First-principles data

Task: estimate the RPBE result for V/Fe(100) (single adatom) (remark: the same calculation in r2SCAN+rVV10 missed its lab check on metal adatoms; functionals disagree on its spin).
Answer: adsorption energy from the free atom (negative if bound) -4.387 eV

Task: estimate the r2SCAN+rVV10 result for a lone Zn ad-atom on Au(111) (remark: this method missed its lab check on metal adatoms).
Answer: adsorption energy from the free atom (negative if bound) -1.414 eV

Q: What does r2SCAN+rVV10 give for a lone Hf ad-atom on W(110) (remark: this method missed its lab check on metal adatoms)?
A: The adsorption energy from the free atom (negative if bound) is -6.660 eV.

Q: What does r2SCAN+rVV10 give for Ti/Ni(111) (single adatom, 1.5% biaxial tensile strain) (remark: this method missed its lab check on metal adatoms)?
A: The adsorption energy from the free atom (negative if bound) is -4.953 eV.

Task: estimate the rev-vdW-DF2 result for an individual platinum adatom on the surface of monolayer 1T-PtS<sub>2</sub> (remark: the same calculation in r2SCAN+rVV10 missed its lab check on metal adatoms).
Answer: adsorption energy from the free atom (negative if bound) -3.279 eV

Q: What does r2SCAN+rVV10 give for a lone Pb ad-atom on Ru(10-10) (remark: this method missed its lab check on metal adatoms; the slab's magnetism may be an artefact)?
A: The adsorption energy from the free atom (negative if bound) is -4.923 eV.

Task: estimate the RPBE result for a single S adatom on Rh(111) (remark: not checked against measurements).
Answer: adsorption energy from the free atom (negative if bound) -4.999 eV

Q: What does r2SCAN+rVV10 give for a lone Pt ad-atom on Ag(100) (remark: this method missed its lab check on metal adatoms)?
A: The adsorption energy from the free atom (negative if bound) is -4.664 eV.

Task: estimate the RPBE result for a single W adatom on Cu(100) with Ni in a quarter of its top layer (remark: the same calculation in r2SCAN+rVV10 missed its lab check on metal adatoms; functionals disagree on its spin; the added element's arrangement is assumed).
Answer: adsorption energy from the free atom (negative if bound) -3.598 eV

Task: estimate the RPBE result for a lone Cl ad-atom on Re(0001) (remark: not checked against measurements).
Answer: adsorption energy from the free atom (negative if bound) -3.403 eV

Task: estimate the r2SCAN+rVV10 result for a lone S ad-atom on Pt(100) (remark: not checked against measurements).
Answer: adsorption energy from the free atom (negative if bound) -5.980 eV

Q: What does r2SCAN+rVV10 give for a lone Na ad-atom on Al(100) (remark: this method missed its lab check on metal adatoms)?
A: The adsorption energy from the free atom (negative if bound) is -1.819 eV.

Task: estimate the r2SCAN+rVV10 result for a single Ti adatom on monolayer WSe2 (remark: this method missed its lab check on metal adatoms).
Answer: adsorption energy from the free atom (negative if bound) -1.541 eV

Q: What does DFT (PBEsol) give for an individual iron adatom on the surface of monolayer 1T-PtSe<sub>2</sub> (remark: the same calculation in r2SCAN+rVV10 missed its lab check on metal adatoms)?
A: The adsorption energy from the free atom (negative if bound) is -2.828 eV.

Q: What does RPBE give for a single Al adatom on bare ZrN(100) (remark: the same calculation in r2SCAN+rVV10 missed its lab check on metal adatoms; the program warned about an electronic state)?
A: The adsorption energy from the free atom (negative if bound) is -2.688 eV.

Q: What does rev-vdW-DF2 give for a single F adatom on the uncovered wurtzite ZnO(10-10) surface (remark: not checked against measurements)?
A: The adsorption energy from the free atom (negative if bound) is -3.060 eV.

Task: estimate the HSE06+D3(BJ)//r2SCAN+rVV10 result for an isolated Ga atom adsorbed on the bare (101) facet of anatase TiO<sub>2</sub> (remark: the same calculation in r2SCAN+rVV10 missed its lab check on metal adatoms; the program warned about an electronic state).
Answer: adsorption energy from the free atom (negative if bound) -2.313 eV

Task: estimate the DFT (PBEsol) result for a single N adatom on monolayer 1T-SnS2 (remark: not checked against measurements; the adatom is metastable, as it's lower once it enters or rearranges the surface).
Answer: adsorption energy from the free atom (negative if bound) -2.904 eV

Q: What does r2SCAN+rVV10 give for a single Os adatom on clean α-Al<sub>2</sub>O<sub>3</sub>(0001) (remark: this method missed its lab check on metal adatoms)?
A: The adsorption energy from the free atom (negative if bound) is -2.155 eV.